{"formula": "orthorhombic Sr2RbCsCl6", "sg": "#38", "xc": "PET-MAD-S 1.6 (machine-learned potential)", "mean atomic volume [Å³/atom]": 33.4}